{"compound": "ZrMo2(111) [Fd-3m]/La2O3(0001) [P-3m1]", "method": "r²SCAN+rVV10", "d_min (film–substrate) [Å]": 2.05, "interfacial dipole shift [eV]": 2.40}
{"compound": "Hf3Si2(111) [P4/mbm]/RbTbS2(10-11) [R-3m]", "method": "r²SCAN+rVV10", "d_min (film–substrate) [Å]": 2.61, "interfacial dipole shift [eV]": 1.99}